Simulation summary

trigonal Ru3IrCo3 [P3m1, trigonal], uniaxial ε_[0001] = -3%, ε_⊥ = 0
functional: PET-OMat-S (machine-learned potential)
ΔE vs. the undeformed cell: 17.22 meV atom⁻¹
σ (uniaxial, tension positive): -15.02 GPa

Sr2NbTiO6 [P4/mmm], +4.5% biaxial strain in the (100) plane, other dimensions held
functional: PET-OMAD-S (machine-learned potential)
ΔE vs. the undeformed cell: 59.73 meV atom⁻¹
mean in-plane stress σ_∥ (positive = tensile): 15.31 GPa

trigonal AlIn2Ga3As6 [P31m, trigonal], +4.5% [11-20]/[0001] shear strain
functional: DFT-PBEsol
ΔE vs. the undeformed cell: 4.233 meV atom⁻¹
stress in shear: 1.226 GPa

Sc2ZrAs2S2 [Pmmm], -3% biaxial strain in the (010) plane
functional: SevenNet-l3i5 (machine-learned potential)
ΔE vs. the undeformed cell: 25.11 meV atom⁻¹
mean in-plane stress σ_∥ (positive = tensile): -6.631 GPa

M'-yttrium tantalate [P2/c, monoclinic], ε_biax = -1% in the (010) plane
functional: PET-OMat-S (machine-learned potential)
ΔE vs. the undeformed cell: 2.650 meV atom⁻¹
mean in-plane stress σ_∥ (positive = tensile): -3.401 GPa

rhombohedral Cd6Se5Te [R3, rhombohedral], +3% axial strain in the [0001] direction
functional: PET-OMAD-S (machine-learned potential)
ΔE vs. the undeformed cell: 4.621 meV atom⁻¹
σ (uniaxial, tension positive): 1.749 GPa

Nb2WRuO8 [Cmm2], +2% biaxial strain in the (001) plane
functional: DFT-PBE
ΔE vs. the undeformed cell: 11.82 meV atom⁻¹
mean in-plane stress σ_∥ (positive = tensile): 8.441 GPa

tetragonal LuBa2Cu3O6 [P4/mmm, tetragonal], (001) biaxial strain, ε_∥ = -2.4%, ε_⊥ = 0
functional: PET-MAD-S 1.6 (machine-learned potential)
ΔE vs. the undeformed cell: 19.00 meV atom⁻¹
mean in-plane stress σ_∥ (positive = tensile): -9.261 GPa